Simulation summary

Within r2SCAN+D3(BJ), a Ge atom occupying a Te lattice site in tetradymite-type Sb$_2$SeTe$_2$ (substitution level 1/14) is found to have a substitution energy of 1.56 eV.

Within r2SCAN, the (0001) surface of YbAl2Ge2 (P-3m1) (20.2 Å film) (remark: doubtful) is found to have a density of states within about 0.2 eV of the Fermi level of 1.639 states/eV per atom.

Within r2SCAN, CuCdGaS$_3$ (copper cadmium gallium sulfide) (Cm) is found to have a formation energy of -0.72 eV per atom.

The (110) surface of RuCoCuAl (F-43m) (4.1 Å film) was studied in r2SCAN, where its work function equals 4.54 eV.

Within r2SCAN, Co substituting for Ni in Pu2Ni2Sn (P4/mbm) (12.5% Co) (remark: not the ground state; doubtful: differences from other cells or methods may come from unequal k-meshes, smearings or other settings) is found to have a net spin moment of the cell of 39.36 μB.

A neutral Cl vacancy in Cs$_2$HfF$_4$Cl$_2$ (C2/m) (36-atom supercell, elemental reference states) was studied in PBEsol, where its formation energy equals 4.36 eV.

Ca2Pd4SnSi3 (P-4m2) was studied in PBEsol, where its density of states within about 0.4 eV of the Fermi level equals 0.472 states/eV per atom.

A Se atom occupying a Ga lattice site in chalcopyrite CuGaS$_2$ (I$\bar{4}$2d) (10% Se doping) was studied in PBEsol, where its computed widest gap near the Fermi level equals 0.741 eV and its computed gap between filled and empty levels equals 0.111 eV. Experiment gives undoped CuGaS2 (chalcopyrite, I-42d) a band gap of 2.44 eV.

TiCoAgAl (P4mm) was studied in PBEsol+DMFT, where its largest lasting moment of a d shell in the paramagnet equals 0.274 μB and its largest instantaneous moment of a d shell equals 1.645 μB.

Within MGGAC, Ru5Rh (C2/m) is found to have a density of states within about 0.4 eV of the Fermi level of 0.867 states/eV per atom.

Within MS-PBEl, a neutral native C interstitial in LaAl$_2$C$_2$ (lanthanum aluminum carbide) (P$\bar{3}$m1) (simulation box of 30 atoms) is found to have a density of states within about 0.4 eV of the Fermi level of 0.197 states/eV per atom.

Within PBEsol, post-perovskite MgGeO$_3$ (Cmcm) is found to have a formation energy of -2.10 eV per atom. Experiment gives MgGeO3 (phase not stated) a formation enthalpy of -1208.3 kJ/mol (298 K).